Computed values

clean Rh(111) surface, Hf atom (in C6H18HfN3; bonded to 3 N, and to 3 Rh of the surface) of the adsorbed product of the step Hf(NMe2)4 → Hf(NMe2)3* + NMe2*, coverage = 1.01/nm2 | PBEsol ΔSCF on r2SCAN+rVV10 geometries (remark: its lab check passed, but had no case like this; its calibration, in a metal, may not carry over; the product may have lower forms; less sure for a transition metal in a compound) | Hf 4f7/2 BE (vs. EF, one-point calibration to experiment): 14.76 eV
Ge(100)-(2×1) with the dangling bond of each dimer atom saturated by H, band of the symmetric Hf-Cl stretch of Cl bonded to Hf (one mode per cell) at the reacting site after the step Ge-H* + HfCl4 → Ge-HfCl3* + HCl, supercell cross-section 1.3 nm² | rev-vdW-DF2 (remark: the product may have lower forms) | harmonic normal-mode frequency: 369 cm⁻¹
amorphous WO3, OH coverage 4.1 nm⁻² (native WOx model), reaction butanal → C4H7O* + H* (as an enolate), 1.46 nm² surface unit cell, gas-phase pressure of 10 Pa | transition-state theory on r2SCAN+rVV10 (remark: this method missed its lab check on sticking probabilities; a lower path may exist; one patch of a glass that a learned potential made; the product can fall back, so it assumes a further step that takes 1 s; with estimated vibrations) | log10 of net reaction events per site per second at 150 °C, disregarding competing reactions: -12.9 | log10 of net reaction events per site per second at 250 °C, disregarding competing reactions: -13.3 | log10 of net reaction events per site per second at 350 °C, disregarding competing reactions: -13.5 | log10 of net reaction events per site per second at 450 °C, disregarding competing reactions: -13.6
gas-phase reaction HfCl4 + SiH3NHSiH3 → Hf(N(SiH3)2)Cl3 + HCl, second reactant: a molecular model of an imide bridge; surface modeled: silicon nitride | transition-state theory with Eckart tunneling on r2SCAN-D4//ωB97X-D3(BJ) (remark: not checked against measurements; another of the model's groups binds in the highest saddle, which may lie too low) | log10 of the high-pressure-limit rate constant (cm³ molecule⁻¹ s⁻¹) at 100 °C: -23.7 | log10 of the high-pressure-limit rate constant (cm³ molecule⁻¹ s⁻¹) at 200 °C: -21.8 | log10 of the high-pressure-limit rate constant (cm³ molecule⁻¹ s⁻¹) at 300 °C: -20.6 | log10 of the high-pressure-limit rate constant (cm³ molecule⁻¹ s⁻¹) at 400 °C: -19.7
a-Ga-Zn-O (cation ratio Ga:Zn = 1:5), O atom (bonded to 1 Ga and 2 Zn; 3.56 Å from the defect) at interstitial H (charge +1; as a hydroxyl; nearest metals Zn at 2.4 Å, Zn at 2.6 Å, Zn at 2.6 Å, Zn at 3.0 Å and Ga at 3.0 Å) | r2SCAN meta-GGA (remark: not checked against measurements; a learned potential made the glass; without the cell's charged background, about 0.2 eV higher per unit of positive charge; with the core hole its sign may differ) | initial-state ΔBE(O 1s) vs. the O mean in the defect-free film: -0.28 eV | initial-state ΔBE(O 1s) vs. the same atom without the defect: 0.29 eV
gaseous SnCl4(PH3) | PBE0-D3(BJ) | d(Sn-Cl), centre to ligand: 2.323 angstrom | d(Sn-P), centre to ligand: 2.870 angstrom | IAO atomic charge at the Sn centre: 1.23 e | QTAIM charge on the central Sn: 2.06 e
ion-pair production in the gas phase (e + TeHI → TeI⁺ + H⁻ + e) | B2GP-PLYP-D3(BJ)//ωB97X-D3(BJ) (remark: not checked against measurements) | thermochemical onset at 0 K: 10.25 eV
adsorbed RuO4 on the aluminum-terminated (100) surface of RuAl already bearing 2.8 CH3CH(CH2)CH3 per square nanometer, cell cross-section 1.07 nm^2 | optB88-vdW//rev-vdW-DF2 (remark: the same calculation in rev-vdW-DF2 missed its lab check on clean surfaces; the surface itself rearranges; the layer rearranges into a higher form than its reference, and a lower one may exist) | adsorbate binding energy (negative = attractive): -7.91 eV | E_ads − E_ads(clean surface), positive if weaker: 0.43 eV
gas-phase reaction Ti(NEtMe)4 + HF → TiF(NEtMe)3 + HNEtMe | transition-state theory on r2SCAN-D4//PBE0-D3(BJ) (remark: not checked against measurements; the reactants first form a complex; the barrier from the reactants' complex may be much higher) | log10 k_eff (s⁻¹) per molecule at 100 Pa co-reactant pressure and 200 °C: 6.9 | log10 k_eff (s⁻¹) per molecule at 100 Pa co-reactant pressure and 300 °C: 6.0 | log10 k_eff (s⁻¹) per molecule at 100 Pa co-reactant pressure and 400 °C: 5.4
3-layer stack of GaS in AbbA BccB AbbA stacking, stacking order: bottom → top, anions: uppercase | r2SCAN+rVV10 | interlayer spacing between layers 1 and 2 from the bottom (nearest atomic planes): 3.188 angstrom | interlayer spacing between layers 2 and 3 from the bottom (nearest atomic planes): 3.188 angstrom
α-Al2O3(0001), hydroxylated, 15.3 bridging OH groups/nm², reaction O-AlMe2* + O → O-AlMe(CH2)* + OH (hydrogen abstraction by a radical; following O-H* + AlMe3 → O-AlMe2* + CH4; the grafted Al is bonded to one O and one OH of the surface), periodic surface cell, 1.37 nm² | rev-vdW-DF2//r2SCAN+rVV10 (remark: not checked against measurements; its electronic state is in doubt) | energy change from separated reactants to products still adsorbed on the surface: -0.89 eV | energy needed to release the adsorbed product into the gas phase: 0.60 eV
3C-GaP, carbon interstitial (C_i), most stable configuration on the diffusion path | HSE06 hybrid DFT (remark: not checked against measurements) | relaxation volume of the defect with charge 0: 9.3 Å^3
silicon adatom on fluorine-precovered ruthenium (0001) (11.8 × 10¹⁴ F atoms/cm²), cell cross-section 1.02 nm^2 | RPBE//rev-vdW-DF2 (remark: the same calculation in rev-vdW-DF2 missed its lab check on clean surfaces) | reaction energy of formation from gaseous SiH4 and gaseous H2: 0.23 eV | E_ads − E_ads(clean surface), positive if weaker: 1.08 eV
amorphous GeS2, one He atom, at one cell's lowest site, centred 3.29 Å from the nearest atom of the undisturbed glass, closest contact He to S 3.29 Å | PBE0-D3(BJ) on r2SCAN+rVV10 geometries (remark: not checked against measurements; a learned potential made the glass) | incorporation energy relative to the isolated gas species (negative if bound): -0.04 eV
first activated complex in the rupture of the Si–N bond of Si(NH2)2(OH)–NHSiH3 (a cluster mimicking silicon nitride) by HF2⁻ in aqueous medium, 3 further explicit waters, etchant at 1 mol/L, associative path; at this point: Si-F forms | ωB97M-V/SMD//B3LYP-D4 | WBI of the Si–N bond to the leaving group: 0.81 | partial charge on the central Si from IAO population analysis: 1.81 e | intrinsic atomic orbital (IAO) charge of the departing nitrogen: -1.19 e | Wiberg bond index of the forming Si–F bond: 0.13
2H-AlN, oxygen on the nitrogen site (O_N), most stable geometry for each charge state | HSE06 hybrid DFT (remark: not checked against measurements) | relaxation volume (charge state +1, electron reservoir at the VBM): -0.8 Å^3 | trace of the relaxation volume tensor for q = +1, EF at the CBM: 6.2 Å^3 | formation energy shift per percent of tensile biaxial (001) strain, q = +1, at EF = EV: 111 meV/% | strain derivative of the defect formation energy under uniaxial tension along [100], charge state +1, Fermi level at the VBM: 39 meV/%
gaseous PtO(OH)2, name: dihydroxooxoplatinum | ωB97M-V//ωB97X-D3(BJ) | relative electronic energy of the triplet (singlet = 0): 0.37 eV
gas-phase oxidative addition MoCp2 + CH3OH → MoH(CH3O)Cp2 | ωB97M-V//ωB97X-D3(BJ) (remark: this method missed its lab check on transition metals' reaction enthalpies) | enthalpy change of the reaction at 298 K: -76.9 kJ mol⁻¹ | Gibbs free energy of reaction at 100 °C and 1 bar: -3.5 kJ mol⁻¹ | Gibbs free energy of reaction at 200 °C and 1 bar: 15.7 kJ mol⁻¹ | Gibbs free energy of reaction at 300 °C and 1 bar: 34.7 kJ mol⁻¹ | Gibbs free energy of reaction at 400 °C and 1 bar: 53.5 kJ mol⁻¹
a-In-Ga-O (cation ratio In:Ga = 2:1), O atom (bonded to 3 In and 1 Ga; 2.78 Å from the defect) at an O vacancy holding one H (charge +1; as H on metal; the missing O was bonded to 1 In and 2 Ga; nearest metals Ga at 2.1 Å, Ga at 2.5 Å, In at 3.1 Å, Ga at 3.2 Å and Ga at 3.6 Å) | HSE06 on r2SCAN geometries (remark: such values missed their lab check; a learned potential made the glass) | oxygen-17 quadrupolar coupling C_Q: 2.68 MHz
Ta2Si (I4/mcm), off-stoichiometric, +0.2 at.% Si | PBEsol + transition-state theory with r2SCAN vibrations (remark: the same calculation in r2SCAN missed its lab check on diffusion in compounds; a lower path may exist) | activation energy for net-transport (non-tracer) diffusion of Si in the basal plane at 300 °C: 5.02 eV | lg(D⊥c/(cm²/s)) of Si, net-transport non-tracer diffusivity, T = 100 °C: -72.7 | lg(D⊥c/(cm²/s)) of Si, net-transport non-tracer diffusivity, T = 300 °C: -49.2 | lg(D⊥c/(cm²/s)) of Si, net-transport non-tracer diffusivity, T = 400 °C: -42.5
InGaZnO4 in a low-density amorphous state at 5.53 g/cm³, Ga atom (bonded to 4 O; 3.51 Å from the defect) at an O vacancy holding one H (charge -1; as H on metal; the missing O was bonded to 4 In; nearest metals In at 1.9 Å, In at 2.0 Å, In at 2.5 Å, In at 2.7 Å and Ga at 3.6 Å) | r2SCAN meta-GGA (remark: not checked against measurements; a learned potential made the glass; metals trap two of the electrons, and in HSE06 such forms are almost never as stable as charge +1; includes a lasting rearrangement of the glass; without the cell's charged background, about 0.2 eV higher per unit of positive charge; with the core hole its sign may differ) | initial-state ΔBE(Ga 1s) vs. the Ga mean in the defect-free film: -0.17 eV | initial-state ΔBE(Ga 1s) vs. the same atom without the defect: -0.02 eV
Hf3AlN (Cmcm), DFT-r2SCAN optimised structure, a0 < c0 < b0 | PBEsol + Boltzmann transport with a constant mean free path (remark: not checked against measurements) | orbital MR (B ⊥ I, Bλ = 100 T nm, three-axis average): 1.4 % | orbital MR (B ⊥ I, Bλ = 1000 T nm, three-axis average): 46 % | three-axis-averaged longitudinal orbital magnetoresistance at Bλ = 100 T·nm: 0.61 % | three-axis-averaged longitudinal orbital magnetoresistance at Bλ = 1000 T·nm: 17 %
gaseous ZrCl, name: zirconium monochloride | ωB97M-V//ωB97X-D3(BJ) (remark: a ground state's spin is unsure) | zirconium 4d content of the orbital vacated by vertical electron removal: 92 % | fraction of the vertically ionized orbital outside the occupied free-atom shells: 6 % | root-mean-square radius of the orbital emptied on vertical ionisation: 1.4 angstrom
N–Ni pair (neutral atoms, isolated), lowest-lying state found, measured from the free-atom dissociation limit | scalar-relativistic ωB97M-V (remark: not checked against measurements) | pair potential V(r) at r = 0.9 Å: 33.43 eV | pair potential V(r) at r = 1 Å: 18.32 eV | pair potential V(r) at r = 1.1 Å: 9.143 eV | pair potential V(r) at r = 1.2 Å: 3.654 eV | pair potential V(r) at r = 1.3 Å: 0.532 eV | pair potential V(r) at r = 1.4 Å: -1.091 eV
the gas-phase reaction Pt(PMe3)3 → Pt(PMe3)2 + PMe3 | ωB97M(2)//PBE0-D3(BJ) (remark: not checked against measurements) | bond-breaking enthalpy at 298 K: 104.3 kJ mol⁻¹
[Ru(H2O)6]^3+ + CH5N <=> [Ru(CH5N)(H2O)5]^3+ + H2O (aqueous), ligand, in any protonation state: methylamine | PBE0-D3(BJ)/SMD//B3LYP-D4 with no outer waters (remark: the same calculation in ωB97M-V/SMD missed its lab check; the method's mean absolute error on like measurements is 8.8 log units) | lg K for complex formation at 25 °C: 12.7
α-Si3N4 (P31c), magnesium interstitial (Mg_i) | r2SCAN with HSE06 band edges (remark: a lower state may be missing) | no-phonon line energy for hole trapping by the defect in charge state 0: 4.38 eV | Franck–Condon shift for hole capture at charge 0: 1.98 eV | average phonon energy for hole capture in charge state 0: 71 meV | lower bound to the Huang-Rhys S factor for hole capture at a centre in charge state 0: 27.8 | classical NMP hole-capture barrier (initial charge state 0): 0.72 eV | luminescence band width at 300 K for capture of a hole by the defect with charge 0: 0.94 eV
Cu2O(100) with 5.6 bridging OH/nm² (model of native copper oxide), reaction [C4H9O3P]H* + HfCl4 → [C4H9O3P]HfCl3* + HCl at a full inhibitor layer of butylphosphonic acid (bound by BuPO3H2 + OH* → PC4H10O3* + H2O; 5.6 per nm²), 1.43 nm² surface unit cell, gas-phase pressure of 10 Pa | transition-state theory on r2SCAN+rVV10 (remark: not checked against measurements; from a constrained structure, not a true saddle; with estimated vibrations) | Arrhenius activation energy referenced to the adsorbed state at 250 °C: 4.29 eV | lg(A/s⁻¹) for the forward reaction of the adsorbed reactant, T = 250 °C: 12.5 | log10 of the forward rate constant from the adsorbed state (s⁻¹) at 250 °C: -28.8 | log10 of the reaction probability at 250 °C: -43.2
rock salt-type GaN:Sc (41.7% of cations), no applied stress, one SQS realization with cell contents Ga28Sc20N48 | DFT-LDA | a lattice parameter: 4.299 angstrom
a-SiO2 after densification, one H2O molecule, guest stationary in the most stable position of one cell, its centre 2.06 Å from the nearest atom of the empty glass, nearest guest–host pair H–O at 1.47 Å | r2SCAN+rVV10 (remark: the glass is a bond-switching model) | ω_harm of the guest (highest mode, fixed host): 3340 cm⁻¹ | 2nd highest harmonic frequency from the guest-only partial Hessian: 3060 cm⁻¹ | rigid-host harmonic frequency ω of guest mode 3 (in descending order of frequency): 1580 cm⁻¹ | 4th highest harmonic frequency from the guest-only partial Hessian: 1030 cm⁻¹ | 5th highest harmonic frequency from the guest-only partial Hessian: 890 cm⁻¹ | 6th highest harmonic frequency from the guest-only partial Hessian: 680 cm⁻¹
amorphous mixed oxide of indium, gallium and zinc in the atomic proportions 4:2:3, O atom (neighbours Ga at 1.81 Å (which has 4 O), Zn at 1.92 Å (4 O), In at 2.23 Å (5 O); 3.45 Å from the defect) at an O vacancy (charge 0; the missing O was bonded to 2 In and 2 Zn; nearest metals In at 1.7 Å, In at 2.2 Å, Zn at 2.2 Å, Zn at 2.6 Å and In at 3.4 Å), 1 eV broadening applied, energy calibrant: measured ZnO peak | r2SCAN with a full core hole (remark: such values missed their lab check; a learned potential made the glass) | rising-edge energy at 0.25 Mb in the O K-edge absorption spectrum: 531.72 eV | O K-edge XAS intensity-weighted average energy (IWAE, 528–548 eV): 538.54 eV | energy position of peak 1 of 2 in the O K-edge X-ray absorption near-edge structure: 535.9 eV | energy position of oxygen K-edge XANES peak 2 of 2: 542.9 eV
gas-phase EI fragmentation AsHBr2 + e⁻ → [AsBr2]⁺ + H + 2e⁻ | ωB97M-V//ωB97X-D3(BJ) (remark: not checked against measurements) | thermochemical onset at 0 K: 11.14 eV